Calculated properties

At the PBEsol ΔSCF on r2SCAN geometries level, an In dopant on a Zr site in m-ZrO2 (charge -1, atom: Zr with 7 O at 2.00 to 2.29 Å, 3.9 Å from the defect) (remark: such values missed their lab check, which had only other elements) shows a Zr 3d core-electron binding energy shift (ΔCEBE) relative to the pristine lattice of -0.27 eV.
At the r2SCAN level, B at the Σ9 symmetric tilt grain boundary with [1-10] tilt axis and (221) habit plane in fcc Cu (lowest-energy site, one solute atom per 0.77 nm²) shows a shortest B-Cu distance from the solute of 2.01 angstrom, a QTAIM charge of the B solute of -0.33 e and an atomic volume of the B solute (Voronoi) of 8.4 Å^3.
According to r2SCAN+rVV10, the etch step (*Si)(*SiF)2SiF + HF(g) → (*SiF)2SiF2 + *SiH (HF breaking the Si-Si back bond) on (110) surface of silicon with every outermost atom terminated by a single fluorine atom (1.25 nm² surface cell) (remark: not checked against measurements) has an adsorption energy of the pre-reaction complex (negative if exothermic) of -0.29 eV and an E_rxn (product minus isolated reactants) of -0.88 eV.
According to r2SCAN + defect scattering theory, an Ag dopant on a Si site in cubic CoSi [P213] (remark: not checked against measurements; only the initial slope, as a whole at.% may add far less; may not be converged with the cell's size; it's magnetic in only some functionals) has a specific residual resistivity (dilute limit) of 654 μΩ cm per at.%.
According to ωB97M-V//ωB97X-D3(BJ), the gas-phase dissociative electron attachment e⁻ + Mo(NtBu)(NMe2)2 → Mo(NtBu)(NMe2)⁻ + NMe2 (remark: not checked against measurements; a ground state's spin is unsure) has a thermodynamic threshold (T = 0 K) of 2.24 eV.
At the ωB97M-V//r2SCAN+rVV10 level, AlMe3 adsorbed on hydroxylated rutile SnO2(110), with 4.7 terminal OH and 4.7 bridging OH per nm² (associative (non-dissociative) adsorption at 0.78 nm⁻²) (remark: not checked against measurements; depends on the slab's thickness; at best metastable, as a reacted form is lower in r2SCAN+rVV10) shows an energy of adsorption from one-half of an isolated hexamethyldialuminum molecule of -0.83 eV.
According to ωB97X-D3(BJ), the reactant-complex minimum on the gas-phase potential energy surface for CH3CH2OH + Si(OH)(OSiH3)3 → H2O + Si(OSiH3)3(OCH2CH3) (singlet; second reactant: a molecular model of a lone silanol; surface modeled: silica) has a H–O distance (bond broken in the reaction) of 0.97 angstrom, a H-O Mayer bond order (bond broken by the reaction) of 0.96, a Si–O distance (bond broken in the reaction) of 1.62 angstrom, a Si-O Mayer bond order (bond broken by the reaction) of 1.34, a H-O internuclear distance for the bond formed in going from reactants to products of 3.14 angstrom and a MBO(H–O) for the bond formed during the reaction of 0.00.
At the transition-state theory on RPBE//r2SCAN+rVV10 level, the reaction NH3(g) → NH2* + H* (dissociative adsorption) at the two atoms of one dimer (bare Ge and bare Ge) on clean Si(001)-(2×1) (2.36 nm² surface cell) (remark: r2SCAN+rVV10 missed its lab check on barriers) shows a log10 of the gas-surface reaction rate in s⁻¹ per free site at a reactant gas pressure of 1 Torr and 400 °C of -2.6, a log10 of the gas-surface reaction rate in s⁻¹ per free site at a reactant gas pressure of 1 Torr and 600 °C of -1.5, a log10 of the gas-surface reaction rate in s⁻¹ per free site at a reactant gas pressure of 1 Torr and 800 °C of -0.7 and a log10 of the gas-surface reaction rate in s⁻¹ per free site at a reactant gas pressure of 1 Torr and 1000 °C of -0.1.